Computed values

crystal  symmetry  system  functional  result
orthorhombic ScNbO4  #65  with the lattice vectors of GaNbO4  DFT-PBEsol  lowest optical phonon at the zone centre (negative if imaginary) -71.18 cm⁻¹
rutile TiO2  -  +1% equibiaxial strain in (001), other strain components zero  r²SCAN+D3(BJ)  energy relative to the unstrained cell 3.128 meV/atom; mean in-plane stress, positive in tension 4.720 GPa
tetragonal Co3TlO4  #87  -  PBE+U  lattice constant a 6.719 Å; lattice constant c 9.471 Å
orthorhombic CdGeAs2  #38  +2% equibiaxial strain in (001), other strain components zero  DFT-PBE  mean distance to the nearest neighbour 2.545 Å; shortest distance from Ge to its first shell of neighbours 2.485 Å; longest distance from Ge to its first shell of neighbours 2.754 Å